DFT results

crystal & functional & remark & result \\
\hline
Ti$_3$Ga/AlGaN$_2$(0001) & r2SCAN with HSE06 band edges & this method failed its lab check & electron injection barrier 1.21 eV; hole injection barrier 2.98 eV \\
antifluorite Mg$_2$Si(111)/orthorhombic Ag$_3$PS$_4$(010) & r2SCAN+rVV10 with HSE06 band edges & - & valence band offset E$_v$(Mg$_2$Si) − E$_v$(Ag$_3$PS$_4$) 1.58 eV; conduction band offset E$_c$(Mg$_2$Si) − E$_c$(Ag$_3$PS$_4$) -0.18 eV \\
NiAl(110) deposited on LaAlO$_3$(10$\bar{1}$0) (rhombohedral perovskite type) & r2SCAN+rVV10 & this method failed a lab check: a work of adhesion's change between two substrates & interfacial cleavage energy 0.92 J/m^2; work of adhesion (limited to the metal's work of cohesion) 0.92 J/m^2; angle of contact 123 degrees \\
Zr on 6H-SiC(000-1) & r2SCAN with HSE06 band edges & this method failed its lab check & electron injection barrier 0.77 eV; hole injection barrier 2.14 eV \\
hexagonal Pt$_2$B(10$\bar{1}$0)/orthorhombic Sr$_2$Sn(001) interface & r2SCAN+rVV10 & - & minimum distance across the interface d$_{min}$ 2.68 Å; interface dipole (ID) 2.54 eV \\
NbGe$_2$/InAlAs$_2$(001) & r2SCAN with HSE06 band edges & this method failed a lab check: a barrier's change between two contacts on one III–V crystal; this method failed a lab check: a barrier's change between two nitrides or other such compounds on Si or Ge & electron injection barrier 0.47 eV; hole injection barrier 0.89 eV \\
AgTa$_x$Sb$_{1-x}$O$_3$ (x = 0.25)/YScO$_3$ interface, coherently strained to (001)-oriented KTaO$_3$ & a dielectric-dependent hybrid + spin-orbit coupling & - & valence band offset E$_v$(AgTa$_{0.25}$Sb$_{0.75}$O$_3$) − E$_v$(YScO$_3$) 0.513 eV; theoretical bandgap of AgTa$_{0.25}$Sb$_{0.75}$O$_3$ 1.882 eV; theoretical bandgap of YScO$_3$ 6.529 eV \\
AlB2-type YSi$_2$(11$\bar{2}$0)/β-W(111) interface & r2SCAN+rVV10 & - & work of separation (WoS) 4.24 J/m^2; minimum distance across the interface d$_{min}$ 2.43 Å; contact potential difference -0.64 eV \\